First-principles data

* PdNiCo2Sn4 (#164): SevenNet-l3i5 (machine-learned potential) lowest zone-center optical phonon frequency (negative if imaginary) 69.59 1/cm
* BaSnO2 (#160): SevenNet-0 (machine-learned potential) lowest zone-center optical phonon frequency (negative if imaginary) 72.85 1/cm
* MgZn3O4 (P-4m2), +3% uniaxial strain along [110]: rigid-ion Morse (force field) lowest zone-center optical phonon frequency (negative if imaginary) 113.7 1/cm
* YRh3C (#221), -1.5% uniaxial strain parallel to [111]: DFT-PBE lowest zone-center optical phonon frequency (negative if imaginary) 93.36 1/cm